Simulation summary

r2SCAN run on CoPt3Al4 in R3, at 6 GPa finished: relative change in volume ΔV/V0 = -2.839 %
r2SCAN run on MgZnSe2 in P-4m2, at 2 GPa finished: relative change in volume ΔV/V0 = -3.139 %
r2SCAN+D3(BJ) run on Sb2S2Se in R-3m, at 4.5 GPa finished: relative change in volume ΔV/V0 = -8.719 %
r2SCAN run on Mg2Cd4S3Se3 in P3m1, at 1.5 GPa finished: relative change in volume ΔV/V0 = -2.549 %
r2SCAN run on VTiSiC3 in P3m1, at 6 GPa finished: relative change in volume ΔV/V0 = -2.816 %
r2SCAN run on NaAlAsH in P63mc, at 6 GPa finished: relative change in volume ΔV/V0 = -12.11 %
r2SCAN run on tetragonal TlInTe2 in I4/mcm, at 1.5 GPa finished: relative change in volume ΔV/V0 = -5.511 %
r2SCAN run on AuSnSb in P3m1, at 3 GPa finished: relative change in volume ΔV/V0 = -4.040 %
r2SCAN run on InAl3P3Bi in P3m1, at 3 GPa finished: relative change in volume ΔV/V0 = -3.953 %
r2SCAN run on InAl3N2As2 in P3m1, at 5 GPa finished: relative change in volume ΔV/V0 = -4.355 %
r2SCAN run on wurtzite CdTe in P63mc, at 4 GPa finished: relative change in volume ΔV/V0 = -7.854 %
r2SCAN run on ScAlN2 in R-3m, at 8 GPa finished: relative change in volume ΔV/V0 = -3.106 %
r2SCAN+rVV10 run on CoI3 in R-3, at 6 GPa finished: relative change in volume ΔV/V0 = -15.68 %
r2SCAN run on TeO3 in R-3c, at 2 GPa finished: relative change in volume ΔV/V0 = -1.790 %
r2SCAN run on GaN in R3m, at 7.5 GPa finished: relative change in volume ΔV/V0 = -3.472 %
r2SCAN run on ordered In0.5Ga0.5Te in P4/mmm, at 6 GPa finished: relative change in volume ΔV/V0 = -9.405 %
r2SCAN run on 2H-Si0.5Ge0.5, at 1.5 GPa finished: relative change in volume ΔV/V0 = -1.695 %
r2SCAN run on Bi2O2Se in I4/mmm, at 7.5 GPa finished: relative change in volume ΔV/V0 = -7.112 %
r2SCAN run on Ir5Pt3 in P4/mmm, at 5 GPa finished: relative change in volume ΔV/V0 = -1.451 %
r2SCAN run on AuIn3As2Te2 in P-4m2, at 4 GPa finished: relative change in volume ΔV/V0 = -6.264 %
r2SCAN run on GaAl2Sb3 in I-4m2, at 1 GPa finished: relative change in volume ΔV/V0 = -1.729 %
r2SCAN+D3(BJ) run on VSe2 in R3m, at 4 GPa finished: relative change in volume ΔV/V0 = -7.959 %
r2SCAN+D3(BJ) run on HfZr2Se3Te3 in P3m1, at 3 GPa finished: relative change in volume ΔV/V0 = -7.721 %
HSE06 run on Pb4SSe2Te in R3m, at 4 GPa finished: relative change in volume ΔV/V0 = -6.682 %
r2SCAN run on Mg2AgInSe4 in I-42m, at 1 GPa finished: relative change in volume ΔV/V0 = -1.901 %
r2SCAN run on Cs2PbCl2At2 in I4/mmm, at 3 GPa finished: relative change in volume ΔV/V0 = -13.29 %
r2SCAN+D3(BJ) run on C6N6O3 in P63/m, at 2 GPa finished: relative change in volume ΔV/V0 = -10.36 %
r2SCAN run on RbLi2YCl6 in R-3, at 6 GPa finished: relative change in volume ΔV/V0 = -19.82 %
r2SCAN run on ordered AlP0.8As0.2 in I-4m2, at 4 GPa finished: relative change in volume ΔV/V0 = -4.085 %
PBEsol run on BeSO4 in I-4, at 4.5 GPa finished: relative change in volume ΔV/V0 = -11.52 %
PBEsol run on Ba2Cu2CoO2S2 in I4/mmm, at 12 GPa finished: relative change in volume ΔV/V0 = -10.26 %
r2SCAN run on CaRh2GaSi in I4mm, at 10 GPa finished: relative change in volume ΔV/V0 = -7.020 %